Within LAK on r2SCAN geometries, an O atom (bonded to 1 In, 1 Ga and 2 Zn; 3.16 Å from the defect) at an O vacancy (charge 0; the missing O was bonded to 1 Ga and 3 Zn; nearest metals Ga at 1.6 Å, Zn at 1.8 Å, Zn at 1.8 Å, Zn at 3.1 Å and Ga at 3.4 Å) in non-crystalline InGaZnO4 formed by cooling at 3 kelvin per picosecond (remark: such values missed their lab check; a learned potential made the glass) is found to have a ¹⁷O QCC (C_Q) of 2.64 MHz.

Within LAK on r2SCAN geometries, an O atom (bonded to 3 In; 3.58 Å from the defect) at an O vacancy holding one H (charge +1; as H on metal; the missing O was bonded to 3 In and 1 Zn; nearest metals In at 1.9 Å, In at 2.2 Å, In at 2.3 Å, Ga at 3.5 Å and Zn at 3.5 Å) in amorphous mixed oxide of indium, gallium and zinc in the atomic proportions 2:1:1 (remark: such values missed their lab check; a learned potential made the glass; includes a lasting rearrangement of the glass) is found to have a ¹⁷O QCC (C_Q) of 3.13 MHz.

An O atom (bonded to 3 Ga; 2.90 Å from the defect) at interstitial H (charge -1; as H on metal; nearest metals Ga at 1.7 Å, Ga at 1.8 Å, Ga at 2.3 Å, Ga at 2.8 Å and In at 3.3 Å) in amorphous indium-gallium oxide (1:5 In:Ga) was studied in r²SCAN (remark: such values missed their lab check; a learned potential made the glass; usually not the lowest form at this charge), where its ¹⁷O QCC (C_Q) equals 4.70 MHz and its ηQ equals 0.34.

Within r2SCAN with semicore states, an O atom (bonded to 2 In and 2 Ga at 2.07 to 2.23 Å) in amorphous indium-gallium oxide (1:2 In:Ga) (pristine, quenched model 2) (remark: such values missed their lab check; a learned potential made the glass; the sign means little, as η is near 1) is found to have a ¹⁷O QCC (C_Q) of 1.88 MHz.

An O atom (bonded to 1 Ga and 2 Zn; 3.24 Å from the defect) at an O vacancy holding one H (charge +1; as H on metal; the missing O was bonded to 2 In and 2 Zn; nearest metals Zn at 1.9 Å, In at 2.1 Å, In at 2.5 Å, Zn at 3.0 Å and Ga at 3.4 Å) in amorphous mixed oxide of indium, gallium and zinc in the atomic proportions 1:1:2 was studied in r²SCAN (remark: such values missed their lab check; a learned potential made the glass), where its ¹⁷O QCC (C_Q) equals 3.44 MHz and its ηQ equals 0.58.

Within HSE06 on r2SCAN geometries, an O atom (neighbours Zn at 1.93 Å (which has 4 O), Zn at 2.10 Å (4 O), In at 2.13 Å (5 O), In at 2.42 Å (4 O); 3.05 Å from the defect) at an O vacancy holding one H (charge -1; as H on metal; the missing O was bonded to 2 In and 2 Zn; nearest metals In at 1.6 Å, In at 1.9 Å, In at 2.5 Å, Zn at 2.5 Å and Zn at 2.8 Å) in amorphous mixed oxide of indium, gallium and zinc in the atomic proportions 5:1:6 (remark: such values missed their lab check; a learned potential made the glass; it may ionize in a larger cell; metals trap two of the electrons, and in HSE06 such forms are almost never as stable as charge +1; includes a lasting rearrangement of the glass) is found to have a ¹⁷O QCC (C_Q) of -2.61 MHz and a ηQ of 0.69.

Within LAK on r2SCAN geometries, an O atom (bonded to 3 In and 1 Zn; 2.95 Å from the defect) at an O vacancy (charge +2; the missing O was bonded to 3 In and 1 Ga; nearest metals In at 2.0 Å, In at 2.4 Å, In at 2.7 Å, Ga at 2.9 Å and In at 3.2 Å) in amorphous mixed oxide of indium, gallium and zinc in the atomic proportions 4:2:3 (remark: such values missed their lab check; a learned potential made the glass) is found to have a ¹⁷O QCC (C_Q) of -1.43 MHz.

Within HSE06 on r2SCAN geometries, an O atom (bonded to 1 In and 2 Ga; 1.78 Å from the defect) at interstitial H (charge +1; as a hydroxyl; nearest metals In at 2.6 Å, In at 2.7 Å, Ga at 2.8 Å, In at 2.8 Å and Ga at 2.9 Å) in amorphous In-Ga oxide (In:Ga = 1:1) (remark: such values missed their lab check; a learned potential made the glass) is found to have a ¹⁷O QCC (C_Q) of 4.38 MHz.

An O atom (bonded to 1 In and 2 Zn; 2.89 Å from the defect) at an O vacancy holding two H (charge +2; as one H on metal and a hydroxyl; the missing O was bonded to 4 In; nearest metals In at 2.0 Å, In at 2.1 Å, In at 2.4 Å, In at 2.6 Å and In at 3.5 Å) in amorphous In-Zn oxide (In:Zn = 1:1) was studied in HSE06 on r2SCAN geometries (remark: such values missed their lab check; a learned potential made the glass), where its ¹⁷O QCC (C_Q) equals 4.14 MHz.